Simulation summary

Formula  Space group  Functional  Mass per unit volume [g/cm³]  ⟨d_NN⟩ [Å]  Lattice parameter along the a axis [Å]  avg. NN distance at the Zr site (14 neighbors) [Å]
PtZr3  Pm-3n, no. 223  DFT (r2SCAN)  9.659  2.801  5.442  3.162